DFT results

CoBaSO (space group P2₁/m, monoclinic)
functional: HSE06
net moment: 0.0 μB/atom

Al₂BP₂As (space group P3m1, trigonal), -0.5% equibiaxial strain in (0001)
functional: HSE06
computed smallest direct gap: 2.145 eV

SnPtScLi (space group F-43m, cubic), +1% equibiaxial strain in (001)
functional: LDA
volume: 16 Å³/atom

AlAg₂Sr₂ (space group Immm, orthorhombic)
functional: PBEsol
energy of formation: -0.3 eV/atom

MoWTa₄ (space group P4/mmm, tetragonal)
functional: HSEsol
remark: without LO-TO splitting
top optical phonon: 223 cm-1

CdBeGeS₄ (space group I-4, tetragonal)
functional: HSE06
energy of formation: -0.7 eV/atom

InTlCuAgTe₄ (space group I-4, tetragonal)
functional: LDA
remark: without LO-TO splitting
top optical phonon: 183 cm-1

double perovskite InNaCs₂Cl₆
functional: r2SCAN+D3(BJ)
energy of formation: -2.0 eV/atom

AlW₃Ta₄ (space group Pmmm, orthorhombic)
functional: PBEsol
density of states within about 0.2 eV of the Fermi level: 0.524 states/eV per atom
shear modulus (Hill average): 74.57 GPa
Young's modulus (Hill average): 202.4 GPa
Poisson's ratio (Hill average): 0.357
longitudinal speed of sound in a polycrystal: 4.524 km/s
transverse speed of sound in a polycrystal: 2.135 km/s

Ga3NAs2 (space group P3m1)
functional: SG4
remark: without LO-TO splitting
top optical phonon: 596 cm-1

Ru₂SrBGe₂ (space group P4/mmm, tetragonal)
functional: PET-OMAD-S (machine-learned potential)
shear modulus (Hill average): 92.77 GPa
Young's modulus (Hill average): 223.4 GPa
elastic constant C11: 334.1 GPa
elastic constant C12: 76.61 GPa
elastic constant C13: 39.15 GPa
elastic constant C33: 199.4 GPa

GaIn₄As₅ (space group Imm2, orthorhombic)
functional: r2SCAN
lowest optical phonon at the zone centre (negative if imaginary): 47.68 cm⁻¹

Pt₂Nb (space group Immm, orthorhombic)
functional: r2SCAN
remark: without LO-TO splitting
top optical phonon: 194 cm-1

AlIn₂Sc₃N₆ (space group P-3m1, trigonal)
functional: PBEsol
bulk modulus: 207 GPa

CuCdPt₂ (space group P4mm, tetragonal), keeping the Pt₂AuCu lattice
functional: r2SCAN
remark: doubtful
phonon-limited resistivity at 300 K: 5 μΩ cm

LaSc (space group P-6m2, hexagonal)
functional: LDA
density of states within about 0.2 eV of the Fermi level: 1.884 states/eV per atom
mean Fermi velocity: 2.249 10⁵ m/s